Relaxed structures from a DFT study of the aqueous cleavage of the Ga-N bond of Ga(OH)2(H2O)-NH2 (a cluster model of GaN) by H3PO4; 3 further explicit waters

They can include metastable forms and fragments. Learned potentials proposed many of the starting structures.

An intermediate (1 Ga, 15 H, 1 N, 10 O and 1 P atoms, singlet), relaxed in B3LYP-D4 in a continuum of water:
28
pbc="F F F"
O 0.297 1.683 -1.537
Ga -0.819 0.059 -0.837
O -2.38 0.688 -1.695
O -1.829 -1.576 -0.067
N -0.261 -1.022 -2.498
O 3.063 -0.021 0.973
P 1.528 -0.349 1.38
O 0.777 -0.598 0.05
O 1.508 -1.578 2.258
O 1.047 0.941 2.038
O 1.497 3.033 0.395
O -0.837 -2.82 2.027
O -1.288 1.141 0.903
H -0.282 2.305 -2.007
H -2.922 1.234 -1.109
H 0.776 2.223 -0.835
H -1.451 -2.045 0.743
H -0.305 -2.029 -2.321
H 0.7 -0.81 -2.779
H 3.54 -0.788 0.616
H -0.864 -0.829 -3.302
H -2.763 -1.394 0.119
H 1.424 2.321 1.085
H 2.448 3.154 0.249
H 0.069 -2.413 2.147
H -0.678 -3.754 1.822
H -1.542 2.059 0.716
H -0.452 1.183 1.464

The reactants' complex (1 Ga, 15 H, 1 N, 10 O and 1 P atoms, singlet), relaxed in B3LYP-D4 in a continuum of water:
28
pbc="F F F"
O 1.233 -0.13 1.032
Ga -0.269 0.958 0.886
O -1.189 -0.25 2.288
O -1.591 0.541 -0.356
N -0.552 2.478 2.161
O 0.736 -2.384 -0.193
P -0.753 -2.946 0.07
O -0.822 -4.347 -0.435
O -1.692 -2.042 -0.859
O -1.094 -2.693 1.526
O 1.14 -1.355 -2.743
O 0.727 2.293 -0.357
O 2.039 1.159 -2.295
H 1.234 1.853 -1.117
H -1.166 -1.238 2.013
H 0.981 -1.778 -1.867
H 2.005 0.249 0.586
H -0.235 3.378 1.786
H -0.041 2.317 3.036
H 0.166 2.977 -0.759
H 1.722 0.23 -2.455
H -1.665 -1.05 -0.658
H 0.265 -1.321 -3.159
H -2.125 -0.036 2.428
H 0.952 -1.53 0.315
H -1.541 2.582 2.412
H 2.983 1.078 -2.092
H -1.446 1.004 -1.195
